Relaxed structures from a DFT study of La on Si's site in a stack of amorphous HfO2 and amorphous SiO2 between TiN(001) electrodes with 1.7 more O per nm²

They can include metastable forms and reference structures, such as a clean host or a free molecule. Learned potentials proposed many of the starting structures, and made any amorphous part.

A periodic cell (Hf35LaN65O122Si23Ti65), relaxed in r2SCAN:
311
Lattice="10.79 0 0 0 10.79 0 -0.2897 2.055 31.5144" pbc="T T T"
N 10.562 1.093 0.015
N 1.427 3.551 0.014
N 5.543 4.374 0.029
N 0.571 7.681 0.027
N 8.868 9.367 0.048
N 6.39 0.246 0.055
N 3.942 1.901 0.068
N 8.062 2.701 0.11
N 9.709 5.231 0.098
N 7.189 6.835 0.094
N 4.688 8.504 0.083
N 2.25 10.168 0.072
Ti 4.317 10.579 0.094
Ti 5.967 2.286 0.171
Ti 3.493 3.969 0.156
Ti 1.012 5.647 0.153
Ti 5.12 6.449 0.159
Ti 2.651 8.098 0.162
N 8.48 0.647 2.11
Ti 10.545 1.056 2.097
N 1.818 1.474 2.095
Ti 3.875 1.867 2.144
N 5.988 2.299 2.134
Ti 8.114 2.711 2.129
N 10.134 3.136 2.102
Ti 1.379 3.506 2.146
N 3.485 3.961 2.132
N 7.638 4.785 2.116
Ti 9.674 5.207 2.137
N 0.985 5.626 2.123
Ti 3.062 6.035 2.139
N 5.15 6.456 2.135
Ti 7.254 6.88 2.138
N 9.291 7.291 2.106
N 2.642 8.119 2.132
N 6.817 8.945 2.103
Ti 8.883 9.371 2.124
N 0.158 9.784 2.088
Ti 2.21 10.225 2.138
N 4.32 10.604 2.131
Ti 6.427 0.224 2.155
Ti 5.603 4.384 2.17
Ti 0.525 7.726 2.153
Ti 4.753 8.546 2.166
N 10.546 1.069 4.24
Ti 5.986 2.299 4.23
N 1.405 3.552 4.242
Ti 3.478 3.972 4.233
N 5.568 4.383 4.248
N 9.709 5.215 4.243
Ti 1.002 5.639 4.217
Ti 5.14 6.461 4.233
N 0.58 7.713 4.239
Ti 2.653 8.118 4.244
Ti 6.827 8.956 4.239
N 8.888 9.365 4.231
Ti 4.322 10.613 4.25
N 6.404 11.018 4.25
Ti 8.475 0.655 4.3
Ti 1.829 1.478 4.287
N 3.897 1.893 4.258
N 8.06 2.721 4.251
Ti 10.122 3.135 4.289
Ti 7.646 4.79 4.281
N 3.07 6.048 4.261
N 7.23 6.872 4.255
Ti 9.299 7.286 4.282
N 4.744 8.535 4.255
Ti 0.164 9.786 4.258
N 2.239 10.202 4.258
N 5.98 2.306 6.343
Ti 1.384 3.568 6.347
N 3.477 3.981 6.332
Ti 5.566 4.398 6.324
Ti 9.712 5.224 6.335
N 5.157 6.465 6.339
Ti 0.584 7.718 6.33
Ti 4.765 8.534 6.338
Ti 8.898 9.359 6.338
Ti 6.411 11.002 6.343
N 8.478 0.65 6.38
Ti 10.556 1.059 6.369
N 1.822 1.488 6.375
Ti 3.896 1.914 6.397
Ti 8.048 2.732 6.381
N 10.119 3.141 6.397
N 7.64 4.799 6.379
N 0.995 5.645 6.364
Ti 3.089 6.053 6.405
Ti 7.22 6.875 6.388
N 9.306 7.29 6.391
N 2.67 8.131 6.357
N 6.829 8.951 6.402
N 0.177 9.785 6.383
Ti 2.245 10.199 6.381
N 4.327 10.612 6.371
Ti 8.466 0.613 8.442
Ti 1.772 1.512 8.429
Ti 5.976 2.318 8.418
N 1.377 3.598 8.446
Ti 3.452 4.01 8.378
N 5.542 4.396 8.366
N 9.721 5.213 8.423
Ti 5.176 6.482 8.411
N 0.594 7.723 8.439
Ti 2.676 8.151 8.44
N 4.784 8.559 8.411
N 8.918 9.361 8.416
Ti 4.376 10.551 8.382
N 10.554 1.069 8.533
N 3.885 1.902 8.501
Ti 10.135 3.198 8.452
Ti 7.632 4.756 8.468
Ti 0.946 5.675 8.467
N 3.086 6.063 8.548
N 7.241 6.873 8.549
Ti 9.356 7.287 8.48
Ti 0.17 9.736 8.466
N 6.397 11.014 8.461
N 8.049 2.716 8.596
Ti 6.853 9.017 8.571
N 2.286 10.209 8.597
O 5.883 2.437 10.396
O 1.717 1.816 10.547
O 7.589 4.747 10.477
O 5.197 6.459 10.517
O 9.239 7.092 10.541
O 2.889 8.061 10.457
O 0.304 9.879 10.476
O 8.575 11.43 10.472
Hf 3.875 2.057 10.643
O 3.131 3.999 10.589
O 1.04 5.805 10.586
O 7.145 8.879 10.582
O 10.125 3.02 10.666
Hf 3.264 6.099 10.719
Hf 7.186 6.764 10.762
Hf 7.799 2.713 10.951
Hf 10.636 0.98 11.115
Hf 2.171 9.758 11.229
O 3.965 10.824 11.169
Hf 1.028 3.921 11.435
Hf 7.91 10.134 12.026
Hf 10.466 7.083 12.06
O 6.888 1.154 12.404
O 1.387 8.158 12.46
O 4.246 2.236 12.593
O 1.3 11.077 12.561
O 9.463 1.196 12.697
O 10.557 5.064 12.696
O 2.658 5.536 12.675
O 9.418 8.89 12.693
O 7.977 3.535 12.809
O 7.199 6.741 12.856
O 6.115 9.5 12.924
O 5.18 4.639 12.975
O 1.618 3.031 13.221
Hf 4.958 11.202 13.183
Hf 3.524 3.853 13.724
Hf 6.866 4.91 13.814
Hf 2.273 7.132 13.938
Hf 8.069 1.833 14.063
O 4.105 7.721 14.076
O 3.373 10.322 14.096
O 10.302 7.051 14.174
Hf 6.103 7.944 14.247
O 8.234 10.462 14.346
Hf 1.872 0.998 14.422
Hf 10.429 4.938 14.743
Hf 9.768 9.065 14.77
O 3.601 2.063 14.867
O 6.008 11.678 14.857
O 9.643 3.037 15.001
O 0.159 10.766 15.018
O 6.766 3.28 15.104
O 1.575 5.644 15.185
O 6.017 6.182 15.229
O 1.729 8.405 15.426
O 8.449 5.285 15.527
O 7.922 8.232 15.503
O 4.134 4.354 15.596
O 5.506 9.19 15.776
O 1.208 2.193 16.119
Hf 5.102 2.36 16.139
Hf 3.507 9.244 16.09
O 8.173 1.523 16.192
Hf 7.137 10.399 16.209
Hf 10.219 1.239 16.508
O 2.744 10.996 16.493
O 10.261 8.056 16.677
O 10.488 5.582 16.831
O 3.441 7.125 16.842
Hf 8.044 3.51 16.859
Hf 4.888 5.726 16.865
Hf 1.298 6.964 16.939
O 9.166 10.23 16.931
Hf 8.517 6.852 16.994
O 6.081 4.006 17.339
O 6.021 11.694 17.413
O 9.841 2.92 17.682
O 6.452 6.931 17.69
O 3.955 2.558 17.775
Hf 2.191 1.631 17.853
O 7.03 9.567 18.131
O 0.452 11.214 18.087
O 4.021 9.434 18.207
O 8.468 5.072 18.299
O 1.445 8.593 18.27
Hf 10.281 9.339 18.432
Hf 10.542 4.523 18.583
O 1.389 5.851 18.663
O 7.478 2.488 18.829
O 1.372 3.298 18.944
O 4.323 5.265 18.886
O 9.115 7.511 18.914
Hf 5.651 8.361 18.95
Hf 7.056 11.346 19.212
Hf 5.614 3.44 19.263
Hf 2.667 9.421 19.721
Hf 2.604 4.662 19.755
O 2.779 11.585 19.755
O 9.036 10.534 19.91
O 5.485 1.504 20.137
Hf 8.066 6.018 20.183
O 3.761 3.125 20.25
O 6.553 4.706 20.418
O 6.594 7.316 20.363
O 3.886 8.013 20.36
O 0.508 9.493 20.405
O 6.231 9.8 20.455
O 10.027 4.854 20.596
Si 3.939 1.482 20.81
Si 10.038 10.203 21.179
O 1.705 5.153 21.492
O 4.052 10.626 21.486
Si 0.22 4.652 21.948
La 5.164 6.398 21.874
Si 5.552 10.124 21.873
O 10.566 11.48 21.991
O 7.997 6.16 22.17
O 9.296 9.187 22.223
O 3.987 2.193 22.304
O 0.378 3.113 22.423
O 6.531 11.207 22.566
O 5.455 8.871 22.966
Si 0.47 1.653 23.084
O 10.276 5.395 23.183
O 5.472 4.877 23.317
O 1.988 11.962 23.404
Si 8.776 5.934 23.554
O 0.58 8.47 23.595
Si 3.454 1.772 23.747
Si 9.755 8.718 23.716
O 6.716 2.682 23.84
O 3.095 9.311 23.95
Si 6.266 11.948 23.989
O 8.977 7.402 24.218
Si 4.562 8.767 24.342
O 4.678 11.638 24.33
Si 6.443 4.188 24.367
O 7.881 4.965 24.501
O 4.341 7.153 24.543
O 10.515 12.273 24.509
Si 1.703 8.898 24.676
O 3.308 2.964 24.818
O 9.529 9.869 24.822
O 7.151 11.284 25.129
O 1.213 10.19 25.485
Si -0.228 10.947 25.46
O 2.007 7.629 25.64
O 5.589 4.093 25.765
O 5.164 9.257 25.754
O 3.14 5.247 25.904
Si 3.38 6.803 25.86
Si 3.993 3.872 25.971
Si 7.218 11.551 26.723
O 7.931 2.19 26.951
O 10.279 11.346 26.966
O 4.099 7.374 27.198
O 5.682 11.756 27.242
Si 4.974 8.739 27.316
O 7.947 10.216 27.263
O 3.769 3.313 27.453
O 8.239 4.786 27.614
O 8.727 7.47 27.626
O 1.741 12.441 27.657
O 10.217 3.004 27.862
Si 8.612 3.243 27.985
O 6.357 8.437 28.048
Si 0.156 12.358 28.042
Si 7.947 8.842 28.129
O 4.199 9.867 28.205
Si 2.816 2.532 28.485
Si 8.563 6.099 28.54
Si 5.008 11.243 28.621
O 3.914 12.318 29.266
O 8.107 2.869 29.474
O 2.007 3.442 29.512
O 9.819 5.616 29.466
O 8.676 9.213 29.518
O -0.051 11.775 29.514
O 7.361 6.496 29.561
O 6.223 10.976 29.609
Ti 8.164 2.729 31.291
Ti 9.894 5.237 31.282
Ti 8.968 9.309 31.314
Ti -0.125 11.801 31.35
Ti 1.587 3.538 31.355
Ti 7.295 6.81 31.374
N 2.776 8.091 31.503
Ti 6.513 11.02 31.457

A periodic cell (Hf35LaN65O122Si23Ti65), relaxed in r2SCAN:
311
Lattice="10.79 0 0 0 10.79 0 -0.2897 2.055 31.5144" pbc="T T T"
N 10.547 1.089 0.004
N 3.918 1.9 0.046
N 5.525 4.375 0.018
N 0.553 7.674 0.021
N 6.37 0.248 0.051
N 8.046 2.693 0.108
Ti 3.476 3.97 0.139
N 9.694 5.222 0.085
Ti 0.996 5.649 0.139
Ti 5.104 6.452 0.144
N 7.172 6.832 0.088
Ti 2.632 8.099 0.148
N 4.671 8.505 0.081
N 8.844 9.36 0.051
N 2.223 10.168 0.055
Ti 4.298 10.581 0.079
Ti 5.948 2.285 0.16
Ti 6.405 0.229 2.147
N 8.464 0.65 2.103
Ti 10.535 1.06 2.085
N 1.802 1.478 2.082
Ti 3.853 1.87 2.13
N 5.969 2.303 2.123
Ti 8.1 2.713 2.121
N 10.119 3.139 2.09
Ti 1.365 3.505 2.13
N 3.469 3.965 2.116
N 7.622 4.787 2.103
Ti 9.66 5.208 2.125
N 0.97 5.628 2.108
Ti 3.046 6.04 2.124
N 5.134 6.461 2.122
Ti 7.238 6.881 2.129
N 9.276 7.292 2.097
Ti 0.51 7.731 2.142
N 2.625 8.125 2.119
N 6.8 8.949 2.099
Ti 8.865 9.374 2.12
N 0.142 9.788 2.079
Ti 2.194 10.233 2.121
N 4.302 10.609 2.121
Ti 5.586 4.388 2.157
Ti 4.735 8.552 2.157
N 10.533 1.08 4.229
N 3.882 1.905 4.246
Ti 5.969 2.309 4.217
N 8.045 2.732 4.239
N 1.392 3.562 4.225
Ti 3.466 3.982 4.218
N 5.554 4.394 4.234
N 9.696 5.224 4.228
Ti 0.991 5.651 4.203
N 3.058 6.059 4.243
Ti 5.126 6.473 4.221
N 7.217 6.882 4.242
N 0.566 7.724 4.225
Ti 2.639 8.132 4.232
N 4.731 8.547 4.243
Ti 6.814 8.969 4.228
N 8.874 9.376 4.221
Ti 0.151 9.799 4.249
Ti 4.306 10.625 4.243
N 6.39 11.029 4.241
Ti 8.459 0.666 4.29
Ti 1.816 1.488 4.283
Ti 10.109 3.144 4.276
Ti 7.632 4.8 4.267
Ti 9.287 7.297 4.269
N 2.226 10.214 4.253
N 5.968 2.324 6.335
Ti 1.373 3.586 6.329
N 3.469 3.999 6.316
Ti 5.559 4.415 6.309
Ti 9.696 5.243 6.317
N 0.985 5.664 6.343
N 5.148 6.484 6.322
Ti 0.573 7.738 6.312
N 2.66 8.15 6.338
Ti 4.757 8.555 6.325
Ti 8.885 9.377 6.323
Ti 6.394 11.02 6.333
N 8.464 0.67 6.366
Ti 10.545 1.079 6.359
N 1.811 1.507 6.365
Ti 3.883 1.929 6.39
Ti 8.035 2.753 6.364
N 10.106 3.16 6.379
N 7.629 4.818 6.367
Ti 3.083 6.074 6.381
Ti 7.211 6.893 6.372
N 9.296 7.309 6.377
N 6.819 8.971 6.391
N 0.164 9.805 6.371
Ti 2.235 10.219 6.387
N 4.315 10.63 6.364
Ti 8.44 0.646 8.424
Ti 1.765 1.564 8.417
Ti 5.964 2.346 8.414
Ti 10.117 3.231 8.429
N 1.368 3.629 8.426
Ti 3.452 4.043 8.36
N 5.536 4.42 8.354
N 9.713 5.239 8.405
Ti 0.946 5.699 8.44
Ti 5.18 6.509 8.391
N 0.587 7.746 8.418
Ti 2.669 8.153 8.41
N 4.783 8.58 8.395
N 8.905 9.385 8.399
Ti 4.381 10.57 8.379
N 10.545 1.1 8.527
N 3.876 1.926 8.495
Ti 7.62 4.778 8.461
N 3.086 6.088 8.511
N 7.241 6.901 8.536
Ti 9.352 7.303 8.467
Ti 0.137 9.752 8.452
N 6.386 11.04 8.454
N 8.035 2.746 8.58
Ti 6.857 9.044 8.574
N 2.278 10.228 8.657
O 8.537 0.693 10.438
O 5.874 2.478 10.41
O 2.911 8.086 10.425
O 0.222 9.901 10.444
O 1.702 1.903 10.508
O 7.588 4.777 10.469
O 1.063 5.837 10.538
O 5.212 6.483 10.496
O 9.249 7.128 10.534
Hf 3.879 2.096 10.635
O 10.103 3.079 10.616
O 3.14 4.039 10.577
O 7.16 8.923 10.586
Hf 3.279 6.135 10.695
Hf 7.198 6.806 10.751
Hf 10.631 1.025 11.03
Hf 7.807 2.754 10.969
Hf 2.174 9.816 11.039
O 3.982 10.857 11.15
Hf 1.005 3.98 11.363
Hf 7.944 10.219 12.028
Hf 10.458 7.149 12.076
O 6.89 1.246 12.422
O 1.374 8.227 12.389
O 1.352 11.141 12.421
O 9.458 1.272 12.61
O 4.066 2.216 12.636
O 10.592 5.128 12.648
O 2.76 5.665 12.642
O 9.429 8.951 12.722
O 8.05 3.601 12.828
O 7.198 6.779 12.832
O 6.16 9.598 12.931
O 5.249 4.558 12.969
O 1.587 3.145 13.223
Hf 4.975 11.269 13.212
Hf 3.52 3.987 13.739
Hf 6.902 4.948 13.823
Hf 2.295 7.28 13.902
O 4.149 7.84 13.994
Hf 8.129 1.911 14.086
Hf 1.884 1.21 14.204
O 10.335 7.092 14.21
Hf 6.129 8.02 14.219
O 3.353 10.476 14.236
O 8.319 10.584 14.315
Hf 10.524 4.906 14.72
O 6.037 1.018 14.847
Hf 9.932 9.134 14.766
O 0.279 10.931 14.839
O 3.585 2.204 14.945
O 9.794 2.978 14.963
O 1.691 5.703 15.004
O 6.884 3.355 15.178
O 6.167 6.272 15.212
O 1.529 8.521 15.378
O 4.23 4.474 15.546
O 7.978 8.351 15.456
O 8.607 5.32 15.59
O 5.503 9.287 15.763
Hf 3.474 9.331 16.101
Hf 7.193 10.473 16.104
O 1.385 2.141 16.189
Hf 5.101 2.513 16.178
O 8.25 1.543 16.281
Hf 10.344 1.298 16.429
O 3.359 7.22 16.589
O 0.176 5.12 16.732
O 9.507 10.158 16.653
Hf 4.865 5.898 16.82
Hf 1.305 6.876 16.888
Hf 8.33 6.891 16.933
Hf 8.056 3.563 17.002
O 10.193 7.776 17.043
O 3.174 10.99 16.972
O 6.105 4.193 17.347
O 6.035 11.836 17.367
O 6.411 7.063 17.601
O 9.851 2.817 17.782
O 4.045 2.695 17.917
Hf 2.296 1.702 18.002
O 7.371 9.853 18.008
O 1.682 8.718 18.089
O 0.546 11.285 18.073
O 8.727 5.19 18.226
Hf 10.516 9.493 18.364
O 4.012 5.274 18.495
Hf -0.026 4.379 18.601
O 4.434 8.937 18.614
O 1.147 6.123 18.792
O 7.405 2.842 18.969
O 1.646 3.447 19.108
Hf 6.368 8.503 19.078
Hf 7.04 11.675 19.079
O 8.383 7.581 19.163
Hf 5.333 3.761 19.301
Hf 2.813 9.043 19.755
O 9.307 10.425 19.831
O 2.85 11.359 19.782
O 5.323 1.686 20.045
Hf 2.614 5.357 20.038
O 6.427 5.37 19.999
Hf 8.253 5.88 20.192
O 6.569 10.216 20.319
O 0.645 9.252 20.361
O 9.94 4.626 20.601
O 3.159 7.269 20.587
O 4.158 4.369 20.828
Si 4.068 11.737 20.803
O 6.145 8.117 21.059
Si 10.172 9.97 21.141
O 4.329 10.181 21.353
O 1.472 5.115 21.67
Si 5.912 9.647 21.79
O 3.767 1.961 22.014
Si 0.08 4.434 22.006
O -0.103 11.184 22.041
La 5.121 6.258 22.104
O 9.365 8.944 22.139
O 7.843 6.006 22.169
O 0.277 2.885 22.409
O 6.678 10.895 22.583
Si 0.462 12.244 23.107
O 10.072 5.131 23.218
O 5.531 8.796 23.24
O 5.435 4.608 23.394
O 1.981 11.83 23.479
Si 3.442 1.706 23.587
Si 8.635 5.779 23.567
O 6.822 2.477 23.747
O 0.544 8.237 23.654
Si 9.728 8.536 23.686
Si 6.315 11.743 23.901
O 3.047 9.139 23.996
O 4.688 11.602 24.13
O 8.885 7.256 24.18
Si 6.445 3.923 24.392
Si 4.531 8.69 24.472
O 10.474 12.094 24.516
O 3.325 2.952 24.602
O 7.795 4.825 24.563
O 4.376 7.057 24.703
Si 1.663 8.701 24.724
O 9.464 9.711 24.761
O 7.058 11.145 25.169
O 1.129 9.987 25.519
Si 10.492 10.763 25.456
O 1.99 7.455 25.712
O 5.603 3.752 25.785
Si 3.983 3.688 25.893
O 4.976 9.229 25.926
O 3.22 5.111 25.971
Si 3.385 6.676 25.973
Si 7.112 11.454 26.744
O 7.826 2.094 26.977
O 10.196 11.189 26.959
O 3.654 3.04 27.314
O 7.863 10.133 27.288
O 5.573 11.634 27.262
O 4.024 7.267 27.35
Si 4.87 8.653 27.461
O 8.204 4.712 27.604
O 8.654 7.404 27.616
O 1.651 12.262 27.717
O 10.149 2.881 27.802
Si 8.553 3.16 27.965
Si 0.054 12.221 28.025
O 6.287 8.37 28.142
Si 7.88 8.766 28.151
O 4.133 9.773 28.399
Si 2.736 2.409 28.46
Si 8.522 6.029 28.526
Si 4.951 11.178 28.681
O 3.863 12.272 29.302
O 9.793 5.574 29.447
O 8.082 2.838 29.478
O 1.981 3.4 29.459
O 8.652 9.151 29.517
O -0.176 11.71 29.519
O 7.333 6.427 29.563
O 6.217 10.982 29.622
Ti 8.14 2.729 31.289
Ti 1.574 3.527 31.305
Ti 9.88 5.23 31.267
Ti 8.947 9.295 31.303
Ti -0.159 11.793 31.347
Ti 7.277 6.799 31.364
N 1.121 5.601 31.509
N 2.759 8.093 31.492
Ti 6.504 11.022 31.462

A periodic cell (Hf35N65O122Si24Ti65), relaxed in r2SCAN:
311
Lattice="10.79 0 0 0 10.79 0 -0.2897 2.055 31.5144" pbc="T T T"
N 6.416 0.314 0.048
N 10.591 1.165 0.001
N 5.567 4.44 0.021
N 0.593 7.746 0.011
N 8.888 9.428 0.035
N 2.277 10.239 0.044
N 3.964 1.967 0.051
N 8.086 2.765 0.104
Ti 3.517 4.037 0.139
N 9.729 5.302 0.076
Ti 1.035 5.719 0.137
Ti 5.144 6.514 0.143
N 7.218 6.903 0.079
Ti 2.679 8.163 0.142
N 4.713 8.57 0.072
Ti 4.335 10.647 0.071
Ti 5.993 2.353 0.159
Ti 6.452 0.286 2.145
N 8.508 0.709 2.099
Ti 10.574 1.123 2.071
N 1.843 1.54 2.074
Ti 3.895 1.935 2.128
N 6.012 2.363 2.12
Ti 8.144 2.777 2.122
N 10.159 3.202 2.089
Ti 1.403 3.567 2.129
N 3.509 4.026 2.118
N 7.664 4.849 2.106
Ti 9.7 5.276 2.118
N 1.009 5.689 2.109
Ti 3.087 6.099 2.124
N 5.176 6.521 2.124
Ti 7.282 6.944 2.129
N 9.316 7.354 2.099
Ti 0.544 7.785 2.138
N 2.666 8.183 2.112
N 6.841 9.009 2.091
Ti 8.908 9.431 2.111
N 0.182 9.848 2.069
Ti 2.236 10.294 2.124
N 4.346 10.669 2.11
Ti 5.627 4.45 2.158
Ti 4.782 8.608 2.153
N 6.432 0.287 4.238
N 10.573 1.129 4.225
N 3.923 1.956 4.239
Ti 6.016 2.361 4.22
N 8.088 2.78 4.239
N 1.431 3.615 4.229
Ti 3.504 4.037 4.219
N 5.594 4.444 4.239
N 9.735 5.275 4.233
Ti 1.026 5.704 4.202
Ti 5.165 6.523 4.227
N 7.256 6.932 4.248
N 0.605 7.773 4.229
Ti 2.68 8.176 4.229
N 4.77 8.596 4.244
Ti 6.853 9.015 4.229
N 8.915 9.424 4.226
Ti 0.189 9.843 4.226
N 2.265 10.263 4.23
Ti 4.349 10.674 4.224
Ti 8.506 0.715 4.292
Ti 1.85 1.541 4.271
Ti 10.148 3.196 4.28
Ti 7.675 4.851 4.273
N 3.095 6.111 4.254
Ti 9.325 7.346 4.283
N 6.011 2.363 6.331
Ti 1.412 3.632 6.333
N 3.504 4.043 6.324
Ti 5.59 4.46 6.319
Ti 9.743 5.282 6.336
N 5.181 6.525 6.339
Ti 0.611 7.78 6.325
Ti 4.79 8.59 6.332
Ti 8.925 9.41 6.337
Ti 2.271 10.26 6.331
Ti 6.444 11.051 6.328
N 8.508 0.702 6.37
Ti 10.585 1.107 6.365
N 1.85 1.55 6.357
Ti 3.923 1.978 6.377
Ti 8.08 2.785 6.362
N 10.148 3.196 6.394
N 7.668 4.855 6.376
N 1.021 5.706 6.362
Ti 3.11 6.111 6.404
Ti 7.248 6.934 6.382
N 9.334 7.345 6.393
N 2.696 8.19 6.356
N 6.856 9.005 6.402
N 0.206 9.84 6.381
N 4.355 10.671 6.358
Ti 8.504 0.653 8.436
Ti 1.805 1.562 8.407
Ti 6.016 2.368 8.409
N 1.406 3.659 8.422
Ti 3.478 4.084 8.382
N 5.568 4.451 8.357
N 9.749 5.261 8.421
Ti 5.191 6.54 8.42
N 0.622 7.777 8.438
N 4.806 8.62 8.415
N 8.957 9.407 8.415
N 2.308 10.278 8.422
Ti 4.383 10.609 8.38
N 6.423 11.06 8.439
N 10.591 1.108 8.541
N 3.916 1.964 8.468
Ti 10.164 3.251 8.457
Ti 7.662 4.797 8.472
Ti 0.976 5.729 8.48
N 7.263 6.919 8.549
Ti 9.382 7.342 8.492
Ti 2.699 8.231 8.465
Ti 0.241 9.784 8.513
N 8.084 2.759 8.576
N 3.106 6.134 8.575
Ti 6.865 9.069 8.602
O 5.936 2.462 10.36
O 8.583 11.435 10.443
O 1.742 1.921 10.55
O 7.612 4.771 10.471
O 5.204 6.51 10.515
O 2.867 8.169 10.478
O 0.53 9.923 10.49
Hf 3.904 2.104 10.6
O 3.185 4.073 10.552
O 1.047 5.827 10.602
O 9.26 7.109 10.55
O 7.169 8.903 10.575
O 10.149 3.053 10.665
Hf 3.258 6.196 10.767
Hf 7.204 6.778 10.778
Hf 7.848 2.715 10.974
Hf 10.666 0.99 11.055
O 3.971 10.874 11.064
Hf 1.096 3.93 11.472
Hf 2.294 9.773 11.649
Hf 10.46 7.03 12.102
Hf 7.934 10.148 12.06
O 6.873 1.155 12.4
O 4.359 2.302 12.512
O 9.404 1.158 12.637
O 1.384 8.066 12.561
O 1.139 11.198 12.581
O 10.582 5.028 12.744
O 2.618 5.442 12.671
O 9.436 8.848 12.718
O 8.021 3.528 12.815
O 7.237 6.737 12.859
O 6.123 9.516 12.929
O 5.215 4.688 12.991
Hf 4.948 11.256 13.19
O 1.669 2.995 13.259
O 3.203 10.242 13.583
Hf 3.581 3.8 13.696
Hf 6.905 4.894 13.834
O 4.162 7.511 13.764
Hf 2.309 7.054 14.011
Hf 8.085 1.786 14.074
O 10.29 6.995 14.239
Hf 6.037 7.916 14.195
Hf 1.851 0.949 14.437
O 8.246 10.401 14.357
O 3.719 1.848 14.71
Hf 10.459 4.896 14.806
Hf 9.725 8.979 14.807
O 6.062 11.581 14.851
O 9.654 2.987 15.044
O 6.798 3.217 15.054
O 0.155 10.653 15.057
O 1.611 5.571 15.245
O 6.071 6.169 15.257
O 1.864 8.299 15.524
O 4.173 4.191 15.581
O 8.486 5.234 15.585
O 7.885 8.194 15.578
O 5.362 9.141 15.721
O 1.224 2.106 16.117
Hf 5.165 2.238 16.089
O 8.185 1.44 16.189
Hf 7.108 10.281 16.243
O 2.767 10.932 16.391
Hf 10.218 1.153 16.541
Hf 3.499 9.147 16.49
O 10.256 7.95 16.778
Hf 8.129 3.436 16.87
O 10.561 5.454 16.919
Hf 4.941 5.592 16.862
O 3.503 6.989 16.938
Hf 1.338 6.835 17.041
O 9.118 10.161 17.016
Hf 8.456 6.779 17.079
O 6.15 3.83 17.294
O 6.038 11.58 17.403
O 4.014 2.35 17.719
O 9.886 2.815 17.741
Hf 2.185 1.62 17.91
O 6.451 6.78 17.86
O 0.467 11.112 18.092
O 1.524 8.59 18.238
O 6.89 9.399 18.171
O 8.481 4.957 18.32
Hf 10.306 9.28 18.448
O 4.081 9.428 18.394
Hf -0.112 4.405 18.687
O 4.37 4.978 18.693
O 1.488 5.81 18.795
O 7.47 2.279 18.878
O 1.489 3.255 18.946
O 8.982 7.422 19.021
Hf 5.575 3.178 19.162
Hf 5.549 8.145 19.215
Hf 7.023 11.136 19.251
O 2.685 11.481 19.77
Hf 2.597 9.318 19.872
O 9.008 10.375 19.936
Hf 2.858 4.78 20.037
O 5.401 12.064 20.092
O 3.748 2.977 20.18
Hf 8.039 5.904 20.182
O 3.737 7.829 20.275
O 0.455 9.319 20.441
O 6.489 4.421 20.509
O 9.935 4.722 20.613
O 6.171 6.797 20.625
O 6.257 9.541 20.604
Si 3.867 12.137 20.784
Si 9.982 10.037 21.224
Si 5.291 5.462 21.295
O 3.987 10.438 21.446
O 1.573 5.011 21.562
Si 0.114 4.521 21.988
Si 5.48 9.967 21.97
O 10.534 11.306 22.017
O 8.259 6.228 22.061
O 3.844 2.049 22.264
O 9.232 9.073 22.292
O 0.203 2.957 22.375
O 6.336 11.208 22.568
O 5.621 5.26 22.889
Si 0.349 1.546 23.097
O 5.439 8.821 23.115
O 10.243 5.223 23.286
Si 8.786 5.902 23.536
O 1.87 11.909 23.462
O 6.388 2.82 23.594
Si 3.304 1.796 23.746
O 0.544 8.445 23.666
Si 9.716 8.648 23.793
Si 6.093 12.061 23.932
O 3.065 9.237 24.035
Si 6.267 4.369 24.068
O 8.984 7.313 24.3
O 7.752 4.963 24.361
Si 4.515 8.612 24.418
O 4.548 11.778 24.429
O 10.37 12.206 24.511
O 3.091 3.117 24.657
O 4.238 7.053 24.765
Si 1.661 8.889 24.754
O 9.455 9.799 24.895
O 7.091 11.521 25.054
O 5.32 4.357 25.398
O 1.15 10.21 25.509
Si 10.478 10.91 25.494
Si 3.808 3.961 25.845
O 1.899 7.687 25.815
O 5.103 9.215 25.817
Si 3.246 6.82 26.047
O 2.902 5.272 26.118
Si 7.16 11.629 26.664
O 7.886 2.245 26.974
O 10.23 11.358 26.999
O 7.862 10.257 27.166
O 5.638 11.788 27.215
O 3.8 3.224 27.278
O 3.998 7.402 27.376
Si 4.915 8.748 27.382
O 8.24 4.847 27.595
O 8.694 7.54 27.606
O 1.723 12.476 27.642
O 10.208 3.046 27.829
Si 8.607 3.302 27.965
Si 0.14 12.396 28.024
O 6.321 8.485 28.106
Si 7.903 8.914 28.088
O 4.181 9.915 28.27
Si 2.841 2.574 28.405
Si 8.562 6.165 28.513
Si 5.004 11.294 28.612
O 3.927 12.394 29.245
O 2.076 3.525 29.443
O 9.828 5.688 29.438
O 8.129 2.952 29.473
O 8.665 9.312 29.464
O -0.047 11.851 29.515
O 7.372 6.54 29.558
O 6.238 11.065 29.594
Ti 9.922 5.305 31.248
Ti 8.184 2.799 31.278
Ti 1.627 3.604 31.283
Ti 8.977 9.379 31.255
Ti -0.098 11.864 31.342
Ti 7.319 6.873 31.36
Ti 6.538 11.088 31.432
N 1.162 5.67 31.502
N 2.801 8.159 31.491
